Calculated properties

[MACE-MPA-0 (machine-learned potential)] RuNi8 [I4/mmm]: C44 = 133.8 GPa, Poisson's ratio (Voigt–Reuss–Hill average) = 0.303, polycrystalline longitudinal sound velocity = 6.099 km s⁻¹, isotropic aggregate VS = 3.245 km s⁻¹, Debye temperature ΘD from the average sound velocity = 480.7 K
[DFT-PBEsol] SrPdFeBi2 [F222]: total magnetic moment per atom = 0.00 μB per atom